ZnSnP14 [Pnma], electrons | r²SCAN with spin–orbit coupling | Seebeck coefficient at 600 K and a carrier concentration of 1e+18 cm⁻³: -692 μV K⁻¹ | Seebeck coefficient at 600 K and a carrier concentration of 1e+19 cm⁻³: -493 μV K⁻¹ | Seebeck coefficient at 600 K and a carrier concentration of 1e+20 cm⁻³: -296 μV K⁻¹ | Seebeck coefficient at 600 K and a carrier concentration of 1e+21 cm⁻³: -113 μV K⁻¹
monoclinic Pt₂BaP₃ [P2₁/c], positive charge carriers (holes) | HSE06 with spin–orbit coupling | Seebeck coefficient at 600 K and a carrier concentration of 1e+18 cm⁻³: 298 μV K⁻¹ | Seebeck coefficient at 600 K and a carrier concentration of 1e+19 cm⁻³: 374 μV K⁻¹ | Seebeck coefficient at 600 K and a carrier concentration of 1e+20 cm⁻³: 218 μV K⁻¹ | Seebeck coefficient at 600 K and a carrier concentration of 1e+21 cm⁻³: 91 μV K⁻¹
rhombohedral AgCSO₃F₃ [R-3], positive charge carriers (holes) | r²SCAN with spin–orbit coupling | Seebeck coefficient at 600 K and a carrier concentration of 1e+18 cm⁻³: 740 μV K⁻¹ | Seebeck coefficient at 600 K and a carrier concentration of 1e+19 cm⁻³: 542 μV K⁻¹ | Seebeck coefficient at 600 K and a carrier concentration of 1e+20 cm⁻³: 343 μV K⁻¹ | Seebeck coefficient at 600 K and a carrier concentration of 1e+21 cm⁻³: 143 μV K⁻¹
cubic ordered In₀.₈₇₅Al₀.₁₂₅Sb [F-43m], positive charge carriers (holes) | HSE06 with spin–orbit coupling | Seebeck coefficient at 600 K and a carrier concentration of 1e+18 cm⁻³: 435 μV K⁻¹ | Seebeck coefficient at 600 K and a carrier concentration of 1e+19 cm⁻³: 308 μV K⁻¹ | Seebeck coefficient at 600 K and a carrier concentration of 1e+20 cm⁻³: 136 μV K⁻¹ | Seebeck coefficient at 600 K and a carrier concentration of 1e+21 cm⁻³: 43 μV K⁻¹
trigonal Sn₂ZrBa₃O₉ [P-3m1], mobile electrons | r²SCAN with spin–orbit coupling | Seebeck coefficient at 600 K and a carrier concentration of 1e+18 cm⁻³: -452 μV K⁻¹ | Seebeck coefficient at 600 K and a carrier concentration of 1e+19 cm⁻³: -259 μV K⁻¹ | Seebeck coefficient at 600 K and a carrier concentration of 1e+20 cm⁻³: -98 μV K⁻¹
rhombohedral GaInO₃ [R-3], mobile electrons | HSE06 with spin–orbit coupling | Seebeck coefficient at 600 K and a carrier concentration of 1e+18 cm⁻³: -394 μV K⁻¹ | Seebeck coefficient at 600 K and a carrier concentration of 1e+19 cm⁻³: -205 μV K⁻¹ | Seebeck coefficient at 600 K and a carrier concentration of 1e+20 cm⁻³: -66 μV K⁻¹
LaInGeS4 [P21], holes | r²SCAN with spin–orbit coupling | Seebeck coefficient at 600 K and a carrier concentration of 1e+18 cm⁻³: 627 μV K⁻¹ | Seebeck coefficient at 600 K and a carrier concentration of 1e+19 cm⁻³: 429 μV K⁻¹ | Seebeck coefficient at 600 K and a carrier concentration of 1e+20 cm⁻³: 235 μV K⁻¹ | Seebeck coefficient at 600 K and a carrier concentration of 1e+21 cm⁻³: 76 μV K⁻¹
monoclinic Zn₂Na₂O₃ [P2₁/c], mobile electrons | HSE06 with spin–orbit coupling | Seebeck coefficient at 600 K and a carrier concentration of 1e+18 cm⁻³: -434 μV K⁻¹ | Seebeck coefficient at 600 K and a carrier concentration of 1e+19 cm⁻³: -241 μV K⁻¹ | Seebeck coefficient at 600 K and a carrier concentration of 1e+20 cm⁻³: -87 μV K⁻¹
HfZr3O8 [I-42m], holes | HSE06 with spin–orbit coupling | Seebeck coefficient at 600 K and a carrier concentration of 1e+18 cm⁻³: 856 μV K⁻¹ | Seebeck coefficient at 600 K and a carrier concentration of 1e+19 cm⁻³: 658 μV K⁻¹ | Seebeck coefficient at 600 K and a carrier concentration of 1e+20 cm⁻³: 460 μV K⁻¹ | Seebeck coefficient at 600 K and a carrier concentration of 1e+21 cm⁻³: 265 μV K⁻¹
tetragonal TaAgO₃, mobile electrons | HSE06 with spin–orbit coupling | Seebeck coefficient at 600 K and a carrier concentration of 1e+18 cm⁻³: -660 μV K⁻¹ | Seebeck coefficient at 600 K and a carrier concentration of 1e+19 cm⁻³: -462 μV K⁻¹ | Seebeck coefficient at 600 K and a carrier concentration of 1e+20 cm⁻³: -268 μV K⁻¹ | Seebeck coefficient at 600 K and a carrier concentration of 1e+21 cm⁻³: -101 μV K⁻¹
PbUO4 [Pbcm], electrons | r²SCAN with spin–orbit coupling (remark: The undoped crystal's own electrons and holes change the coefficient by 10 μV/K or more up to 10¹⁸ per cm³ at 900 K, and the second set's often at heavier doping and lower temperature too. Those values hang on the gap, and on giving electrons and holes the same relaxation time. r2SCAN usually makes a gap too narrow. HSE06 gives these bands a gap of 2.77 eV; The electrons are so heavy that they may hop rather than move in bands, which the calculation assumes) | Seebeck coefficient at 600 K and a carrier concentration of 1e+18 cm⁻³: -804 μV K⁻¹ | Seebeck coefficient at 600 K and a carrier concentration of 1e+19 cm⁻³: -606 μV K⁻¹ | Seebeck coefficient at 600 K and a carrier concentration of 1e+20 cm⁻³: -407 μV K⁻¹ | Seebeck coefficient at 600 K and a carrier concentration of 1e+21 cm⁻³: -208 μV K⁻¹
hexagonal SrAs₂O₆ [P6₃/mcm], mobile electrons | HSE06 with spin–orbit coupling | Seebeck coefficient at 600 K and a carrier concentration of 1e+18 cm⁻³: -486 μV K⁻¹ | Seebeck coefficient at 600 K and a carrier concentration of 1e+19 cm⁻³: -291 μV K⁻¹ | Seebeck coefficient at 600 K and a carrier concentration of 1e+20 cm⁻³: -122 μV K⁻¹